DFT results

formula, case, functional, result
bimolecular gas-phase exchange NbF5 + BCl3 → NbClF4 + BCl2F, -, ωB97X-D3(BJ), Nb-F distance (reacting bond in the first reactant) 1.87 Å; Nb-F Mayer bond order (reacting bond in the first reactant) 0.93; Hirshfeld charge on the Nb in the first reactant 1.16 e; B-Cl distance (reacting bond in the second reactant) 1.74 Å; B-Cl Mayer bond order (reacting bond in the second reactant) 1.33; Hirshfeld charge on the B in the second reactant 0.16 e
gaseous NbFCl4⁺, "doublet, cation of: tetrachlorofluoroniobium", ωB97X-D3(BJ), Nb-F distance 1.812 Å; shortest Nb-Cl distance (center to ligand) 2.185 Å; longest Nb-Cl distance (center to ligand) 2.402 Å; smallest Cl-Nb-Cl angle 64 degrees; largest Cl-Nb-Cl angle 125 degrees; smallest Cl-Nb-F angle 85 degrees